Computed values

1. Ce2Cl3N (Ibam, #72), (110) surface plane, terminated by a half-occupied layer of Cl, with Cl beneath: r2SCAN+U specific surface energy 0.36 J/m2
2. Mg2O8Ti3 (P6_3mc, #186), Nb-for-Ti substitution: r2SCAN with HSE06 band edges (remark: further charges may be stable) zero-phonon transition energy for hole capture by the q = 0 defect 3.50 eV, Franck–Condon relaxation energy on hole trapping by the 0 charge state 0.94 eV, average phonon energy ⟨ħω⟩ for hole trapping at a defect of charge 0 70 meV, lower bound on the Huang–Rhys factor S for hole capture in charge state 0 13.4, classical barrier height Eb for nonradiative h⁺ capture at q = 0 1.73 eV, PL peak position for radiative hole capture by the 0 charge state 2.56 eV
3. cubic rubidium cadmium fluoride, (110) surface plane, terminated by a half-occupied layer of F, with RbCdF beneath, from the bulk band edges: HSE06 hybrid DFT ionization potential (IP) 8.45 eV
4. B4WY (Pbam, #55), W vacancy: r2SCAN with HSE06 band edges (remark: further charges may be stable) (-1/-2) charge transition level above the VBM 0.10 eV, (-1/-2) charge transition level below the CBM 0.33 eV